Compound & Symmetry & System & Theory & Result & experiment \\
\hline
LuAuO$_{2}$ & No. 166 & - & r²SCAN & ΔH$_{f}$ -2.4 eV per atom & - \\
TiGe$_{2}$O$_{6}$ & No. 136 & - & r²SCAN & lattice thermal conductivity κ$_{a}$ at 300 K from r2SCAN BTE calculations 15.94 W/m·K; b-axis κ$_{l}$ at T = 300 K obtained by solving the BTE with the r²SCAN functional 15.94 W/m·K; lattice thermal conductivity along the c axis at 300 K (BTE, r2SCAN) 20.10 W/m·K; mean free path above which phonons carry half of the heat at 300 K (Boltzmann transport, r²SCAN) 47.7 nm; average lattice thermal conductivity κ$_{L}$ at 300 K without isotope scattering (Boltzmann transport equation, r2SCAN) 17.83 W/m·K; proportion of heat-carrying phonon scattering due to four-phonon interactions in an r2SCAN BTE calculation at 300 K 3.9 % & - \\
Ca2TeS & R3m & - & r2SCAN+rVV10 & mean atomic volume 37 A^3/atom & - \\
rock salt DySe & - & - & r²SCAN & mean atomic volume 24 A^3/atom & - \\
AgScS$_{2}$ & No. 164 & - & r²SCAN & density 4.67 g/cc; formation energy with respect to competing phases -4 meV atom⁻¹; cohesive energy (E$_{coh}$) 4.61 eV per atom & - \\
Ni$_{5}$Os$_{2}$ & No. 15 & (201) face, spin-unpolarized & r²SCAN & E$_{surf}$ 2.5 J/m² & - \\
Er$_{3}$GaS$_{6}$ & No. 36 & - & r2SCAN+rVV10 & total (electronic + ionic) dielectric constant 12 & - \\
Hf3CN2 & Immm & (010) surface & r²SCAN & E$_{surf}$ 1.8 J/m² & - \\
Ni$_{3}$As$_{2}$ & No. 6 & spin-unpolarized & r²SCAN & density 8.01 g/cc; cohesive energy (E$_{coh}$) 4.10 eV per atom; total density of states (TDOS) at E$_{F}$ 0.628 per eV per atom & Ni3As2 (tetragonal): density 7.86 g/cm³ (273 K) \\
Ca$_{4}$PdO$_{6}$ & No. 167 & - & HSE & largest principal value of the lattice thermal conductivity tensor at 300 K (HSE06, phonon BTE) 5.02 W/m·K & - \\
LuGe2 & Cmcm & - & GGA-PBEsol & density 9.21 g/cc; formation energy with respect to competing phases -14 meV atom⁻¹; total density of states (TDOS) at E$_{F}$ 0.36 per eV per atom & - \\
Bi$_{4}$Ta$_{2}$O$_{11}$ & No. 2 & gap: G0W0, wavelength: 532, pitch: 239, height: 266 & r2SCAN with the gap of G0W0 from r2SCAN, with independent particles & refractive index n of the film at 532 nm 2.38; Im(ñ) of the film at 532 nm 0.00 & - \\
ZnRh$_{2}$O$_{4}$ spinel & - & temperature: 300, mass of: Rh, mass: 27.0 & Boltzmann equation in r2SCAN, with Rh's mass set to 27 & orientation-averaged phonon thermal conductivity at 300 K from the Boltzmann transport equation using r²SCAN and a modified mass for one element 34.29 W/m·K; largest eigenvalue of κ$_{lat}$ (r2SCAN, phonon BTE, T = 300 K, one element's mass altered) 34.29 W/m·K; lowest directional κ$_{L}$ at 300 K (r2SCAN, phonon BTE, mass of one element altered) 34.29 W/m·K; r2SCAN-BTE phonon thermal conductivity anisotropy factor (highest/lowest direction) at 300 K after changing the atomic mass of one element 1.00; mean phonon thermal conductivity of the isotopically pure crystal at 300 K from the Boltzmann transport equation in r2SCAN, with the mass of one element altered 35.00 W/m·K; mean relative phonon linewidth at 300 K (BTE, r2SCAN, one element's mass changed) 0.75 % & - \\
MgMnN$_{2}$ & No. 166 & - & r²SCAN & maximum local magnetic moment 2.56 μB; net magnetization 0.00 T; energy gain of the FM state over the most stable alternative spin configuration -38 meV per magnetic atom & - \\
LaZn$_{2}$PN$_{4}$ & No. 121 & (001) face & r2SCAN+rVV10 & E$_{surf}$ 1.9 J/m² & - \\
CuMg2InS4 & Pmn21 & - & HSEsol & total (electronic + ionic) dielectric constant 7 & - \\